At the MS-B86bl level, Mo2NiAl9 in P1 shows a density of states N(E) averaged over approximately EF ± 0.4 eV of 0.452 states/eV per atom.
According to HSEsol, HfCoNiIn(110) surface in F-43m (4.4-Å-thick slab) has a density of states N(E) averaged over approximately EF ± 0.2 eV of 0.529 states/eV per atom, a near-EF spin polarization of -35.50 % and a largest single-site spin moment (m_max) of 1.564 μB.
According to DFT-PBEsol, Mo₂Ru₃Ni(11-20) surface in P-6m2 (4.1-Å-thick slab) has a workfunction of 4.24 eV.
At the DFT-r2SCAN level, Ti₆Ir₇Al₁₆ in Fm-3m shows a density of states N(E) averaged over approximately EF ± 0.4 eV of 0.529 states/eV per atom.
According to DFT-PBEsol, SrAgIn(10-10) surface in P-62m (13.5-Å-thick slab) has a workfunction of 2.66 eV.
According to DFT-PBEsol, SrGaAlSe₄ in P4/nbm has a reciprocal of the direction-averaged inverse hole effective mass of 0.690 m_e, a G_Hill of 20.58 GPa, a modulus of elasticity (Hill average) of 51.38 GPa, a second-order elastic constant C11 of 53.78 GPa and a second-order elastic constant C12 of 20.51 GPa.
According to DFT-r2SCAN, BaSrBiAt(11-20) surface in R3m (5.0-Å-thick slab) has an electron affinity of 2.31 eV.
According to WC, tetragonal CsAuBr₃ perovskite(100) surface in I4/mmm (15.3-Å-thick slab) (remark: doubtful: it includes the strain energy of another functional's geometry) has an E_surf of 0.16 J m-2.
At the DFT-PBEsol level, Pt₇Ni₂(11-20) surface in P-31m (4.7-Å-thick slab) shows a magnetic moment per atom of 0.22 μB/atom.
At the DFT-HSE06 level, PtPb₂(100) surface in I4/mcm (7.0-Å-thick slab) shows a computed energy band gap of 0.00 eV.
According to DFT-HSE06, Zr₃Ti₂NbN₆ in P3m1 has a ΔHf of -1.68 eV/atom.
According to DFT-r2SCAN, MgCe2Ni2 in P4/mbm has a density of states N(E) averaged over approximately EF ± 0.2 eV of 1.637 states/eV per atom.
According to DFT-PBEsol, ScSe₂(001) surface in C2/m (20.9-Å-thick slab) has an electron affinity of 4.60 eV.
At the DFT-HSE06 level, the Hf_Y defect in a sheet of YI₃ (1/8 substitution) shows an energy of substitution of 3.08 eV.
At the DFT-PBEsol level, CaRh₃Ge₂ in P6/mmm shows a bulk modulus K of 155 GPa.
At the DFT-PBEsol level, PdAuIn₂(110) surface in P4/mmm (4.7-Å-thick slab) shows an E_surf of 0.67 J m-2.
At the DFT-HSE06 level, Sc₃Cu₄Si₂(10-10) surface in P-62m (5.5-Å-thick slab) (remark: doubtful: it includes the strain energy of another functional's geometry) shows an E_surf of 1.94 J m-2.
At the MS1 level, Ta₂Pd₄Au₃(001) surface in C2/m (16.3-Å-thick slab) shows a workfunction of 4.91 eV.
At the PBEsol+DMFT level, Zr₃Fe in Cmcm shows a largest long-lived d-shell local moment in the paramagnetic state of 0.229 μB, a largest instantaneous d-shell magnetic moment of 1.762 μB and a quasiparticle mass renormalization of 1.107.
At the HISS level, Mg₃Se₂Te(010) surface in Cc (19.4-Å-thick slab) shows a valence band maximum below the vacuum level of 6.92 eV.
According to r2SCAN+rVV10, I substituting for Cl (next to 6 Cs) in Cs3Ag2Cl3Br2 in Fmmm (1 in 9) has an energy of substitution of 0.52 eV.
According to vdW-DF2, the Pd_Pt defect in PtAg₃ in P-6m2 (1/9 substitution) has a density of states N(E) averaged over approximately EF ± 0.4 eV of 0.335 states/eV per atom.
At the DFT-r2SCAN level, the neutral v_Hf defect (site 1 of 3) in Hf₆NbC₇ in R-3m (simulation box of 42 atoms) shows a density of states N(E) averaged over approximately EF ± 0.4 eV of 0.188 states/eV per atom.
At the DFT-PBEsol level, ordered Mg₂In₂.₅Ga₀.₅ in P-1 shows a minimum optical phonon frequency ω_min at the Γ point (imaginary modes negative) of 50.28 cm⁻¹.